Simulation summary

DFT (LDA) predicts that polar o-Hf0.5Zr0.5O2 with 12.5% of the cations replaced by Sc and 3.12% of the O sites left vacant as compensation (film orientation (001), biaxial strain +2%, one Hf14Zr14Sc4O62 SQS, switching path: uniform, polar ↔ spacer layer swap) (remark: the same calculation in r2SCAN+rVV10 missed its lab check; real films switch at far lower fields) has an intrinsic coercive field from the path's steepest slope (forward) of 24.1 MV/cm and an intrinsic coercive field from the path's steepest slope (backward) of 14.0 MV/cm.

TASK gives an O vacancy near the a-Al2O3/ZnO(11-20) interface (z = 4.2 Å into a-Al2O3 (z = 0 at interface 1), bonding neighbors: 3 Al) (remark: one site in one model; a lower structure may be missing; the same calculation in HSE06 missed its lab check) an effective correlation energy U (charge +1) of -1.79 eV.

DFT-PBEsol predicts that a single Co adatom on 1 ML pseudomorphic Cu/Ir(111) (remark: not checked against measurements; the added element's arrangement is assumed) has a hopping diffusion barrier in the easiest direction of 0.110 eV.

r2SCAN+rVV10 predicts that the ligand transfer F* + BCl3 → Cl* + BFCl2, which hands Cl to a top Zr atom (originally bonded to 5 F and 3 O; already with 1 Cl in place of as many F) on fluorinated m-ZrO2(-111) with 18.0 F/nm² (1.33 nm² surface cell) (remark: not checked against measurements; a surface atom is also pulled from its site; the product has a lower form; the starting surface has a lower form; the surface is metastable, as it has a lower form) has a reaction energy (from the separated reactants to the separated products) of 0.42 eV and a desorption energy of the gaseous product of 0.52 eV.

LAK on r2SCAN geometries gives a Zn atom (bonded to 4 O; 2.87 Å from the defect) at interstitial H (charge -1; as a hydroxyl; nearest metals Zn at 2.5 Å, Ga at 2.5 Å, Ga at 2.6 Å, Zn at 2.9 Å and Ga at 3.1 Å) in amorphous In-Ga-Zn oxide (In:Ga:Zn = 1:2:1) (remark: such values missed their lab check; a learned potential made the glass; it may ionize in a larger cell; metals trap two of the electrons, and in HSE06 such forms are almost never as stable as charge +1; includes a lasting rearrangement of the glass) a quadrupole coupling C_Q of ⁶⁷Zn of -9.9 MHz.

optB88-vdW//rev-vdW-DF2 predicts that the splitting of SiH3SiHSiH3* into SiH3SiH* and SiH3* on the (010) face of NiSi terminated by nickel and silicon (b the shortest axis, c the longest) (remark: not checked against measurements; the surface itself rearranges; an adsorbate has partly split; a pose with a barely broken bond is lower) has a reaction energy (each species adsorbed separately) of -0.47 eV.

LAK on r2SCAN geometries predicts that an O atom (bonded to 1 In and 3 Zn; 2.94 Å from the defect) at interstitial H (charge -1; as H on metal; nearest metals Zn at 1.7 Å, In at 1.9 Å, Zn at 2.9 Å, Zn at 3.3 Å and Zn at 3.4 Å) in amorphous ternary oxide containing indium and zinc in a mole ratio of 1 to 1 (remark: such values missed their lab check; a learned potential made the glass; usually not the lowest form at this charge; includes a lasting rearrangement of the glass) has a quadrupole coupling C_Q of ¹⁷O of -2.14 MHz.

DFT-r2SCAN gives P trapped at a vacancy of Al in Ti2AlC (P63/mmc) (remark: not checked against measurements) a log10 of the vacancies per host atom needed to trap half of the P (100 °C) of -46.1, a log10 of the vacancies per host atom needed to trap half of the P (400 °C) of -26.0 and a log10 of the vacancies per host atom needed to trap half of the P (800 °C) of -16.7.